[WC] alpha-Ga₂O₃, neutral gallium vacancy defect, Ga-rich limit, 40-atom supercell (remark: doubtful: it includes the strain energy of another functional's geometry): E_form = 9.36 eV
[PET-OMAD-S (machine-learned potential)] ZrOs in Pm3̄m, neutral zirconium antisite on the osmium site, Zr-rich limit, 32-atom supercell: E_form = 0.85 eV